formula	symmetry	method	remark	excess enthalpy over a mechanical mixture of F4̄3m HgS and F4̄3m HgSe [meV atom⁻¹]
ordered HgSe₀.₂₅S₀.₇₅	P4̄3m, no. 215	hybrid DFT (HSE06)	doubtful: it includes the strain energy of another functional's geometry	6.357